Simulation summary

Compound; Symmetry; Functional; Remark; Heat of formation [eV/atom]; experimental value
LaSc3N; Pm-3m, #221; rSCAN; -; -0.53; -
Ga2Zn2Se5; P-3m1, #164; PBE+D3; doubtful: it includes the strain energy of another functional's geometry; -0.47; -
Ag3Nb; Pm-3m, #221; PBE; -; 0.57; -
YGe2SbTe5; P3m1, #156; rVV10; -; -0.46; -
MgSc2S4; Fd-3m; PET-MAD-S 1.6 (machine-learned potential); -; -2.10; -
Ga4BAs5; R3m, #160; PBE+D3(BJ); -; -0.15; -
NiBiSr2O5; Ima2, #46; PBE+U; -; -2.14; -
In2Ga3AlP6; Cm; PBE; -; -0.39; -
TaTi2Hf2N5; Imm2, #44; revTPSS; doubtful: it includes the strain energy of another functional's geometry; -1.65; -
ordered K2Te0.75Se0.25; Pm-3m, #221; PBEsol; doubtful: it includes the strain energy of another functional's geometry; -1.01; -
Al2MgN2F2; F-43m, #216; SCAN; doubtful: it includes the strain energy of another functional's geometry; -1.98; -
Hg2PCl; R3m, #160; PBE; doubtful: it includes the strain energy of another functional's geometry; -0.16; -
Rb4PF; P-6m2, #187; PBEsol; -; -0.81; -
Cu2PF; R-3m; LDA; doubtful: it includes the strain energy of another functional's geometry; -0.52; -
Ni3RuGeSi3; Pm, #6; PET-OMat-S (machine-learned potential); -; -0.45; -
Cr2CuSe2O10; C2/m, #12; PBE+U; -; -1.33; -
W2SnReS8; P3m1; rVV10; -; -0.52; -
W3TiCN3; P3m1, #156; PBEsol; -; -0.59; -
VZnAsO6; Cm, #8; PBEsol; -; -1.71; -
ReNbS2Se2; R3m, #160; MACE-MPA-0 (machine-learned potential); doubtful: it includes the strain energy of another functional's geometry; -0.53; -
IrFeVGe; F-43m, #216; SevenNet-l3i5 (machine-learned potential); not the ground state; -0.23; -
LaTiO2Se; P4/mmm; vdW-DF-C09; doubtful: it includes the strain energy of another functional's geometry; -2.54; -
SnSi11; Cm, #8; PBE; -; 0.13; -
ordered InP0.375As0.625; Pm, #6; WC; doubtful: it includes the strain energy of another functional's geometry; -0.20; -
AgAu; R-3m, #166; LDA; -; -0.04; Ag0.5Au0.5 (alloy, Fm-3m): formation enthalpy -0.95 kcal/mol (solid solution)
NaBrF6; R-3, #148; PBEsol; -; -1.50; -
SnGaNb6; Pm-3, #200; PBEsol; doubtful: it includes the strain energy of another functional's geometry; -0.19; -
BiPb2ScO6; Fm-3m, #225; PBE; -; -1.57; -
Na2In3Sn2Pb; Pmmm; PET-MAD-S 1.6 (machine-learned potential); -; -0.14; -
HfGe3O8; Immm, #71; r2SCAN; -; -2.22; -
HgCd2Te3; C222, #21; PBE; -; -0.36; -
NaS; Pm-3m, #221; PBE; doubtful: it includes the strain energy of another functional's geometry; -0.45; Na2S2 (P-62m): formation enthalpy -94.9 kcal/mol (298 K)